Simulation summary

rhombohedral ordered LiTa0.5Nb0.5O3 (space group R3), under biaxial strain of +1.6% in the (0001) plane; mBJ (remark: doubtful); CBM effective mass 1.95 mₑ
Co4N (space group Pm-3m); DFT-PBE; magnetic moment 1.26 Bohr magnetons per atom
trigonal zirconium molybdenum nitride (ZrMoN2) (space group P-3m1), under biaxial strain of +3% in the (11-20) plane; DFT-PBEsol; cell volume per atom 11.3 Å3/atom
tetragonal intermetallic Fe2Pt2Pd3 (space group I4/mmm); MACE-MPA-0 (machine-learned potential) (remark: without LO-TO splitting); highest optical phonon frequency at Γ 240 1/cm
hexagonal gallium vanadium carbide (GaVC2) (space group P63mc); DFT-PBE; computed smallest direct gap 0.990 eV
orthorhombic Sb2AlFeO6 (space group Pmm2); LAK (remark: not the ground state); hole effective mass (harmonic mean over directions) 0.435 mₑ; largest local magnetic moment (spin contribution) 4.054 μ_B
hexagonal HfSiC2 (space group P63mc), under biaxial strain of +1% in the (10-10) plane; DFT-r2SCAN; ε(0) 16.9
orthorhombic AlInNSb (space group Pmm2); DFT-PBEsol; ΔHf -0.17 eV/atom